{"compound": "zinc-blende SiGe", "space_group": "F-43m", "system": "Cu on Si's site, an ordered alloy, charge -2, spin 1/2, about Cs symmetry, nucleus: Ge with 1 Cu at 2.36 Å and 3 Si at 2.38 to 2.41 Å, with the most spin", "method": "HSE06", "remark": "the isotropic part lacks core polarization", "smallest-magnitude principal value of the ⁷³Ge hyperfine tensor [MHz]": -88.3, "⁷³Ge principal hyperfine coupling constant of intermediate magnitude [MHz]": -89.0, "largest-magnitude principal value of the ⁷³Ge hyperfine tensor [MHz]": -122}